Computed values

crystal	space group	theory	result
Ag₈Au₂Sn₂BiSb₃	Fmm2, #42	DFT-r2SCAN	mean Bi–neighbor distance (12 nearest neighbors) 3.122 Å
K3Ba6Bi2SbO3	C2/m	DFT-HSE06	mean Bi–neighbor distance (12 nearest neighbors) 3.809 Å; mean Sb–neighbor distance (12 nearest neighbors) 3.799 Å
K3Ba6BiSb2O3	C2/m	DFT-HSE06	mean Bi–neighbor distance (12 nearest neighbors) 3.802 Å; mean Sb–neighbor distance (12 nearest neighbors) 3.792 Å